compound	method	result
Cu/Ir(111) at 150 °C and 100 Pa	our DFT code (PBE)	lowest swap energy with the first subsurface layer 0.74 eV; ΔE‡(O + H) 1.25 eV; log10(cleaning time/s) 1.69
Ir(111) facet	our DFT code (PBE)	lowest swap energy with the first subsurface layer 0.00 eV; deviation of OH above the scaling line 0.05 eV; η_ORR 1.11 V; dissolution potential 1.16 V
Os(0001) at 90 °C and 10000 Pa	VASP (RPBE)	lowest swap energy with the first subsurface layer 0.00 eV; ΔE‡(O + H) 1.48 eV; OH + H activation energy (E_a) 0.95 eV; log10(cleaning time/s) 6.52
Pt3Sn/Re(0001) under +2% strain at 250 °C	RPBE	lowest swap energy with the first subsurface layer 0.62 eV; energy of CO adsorption -0.809 eV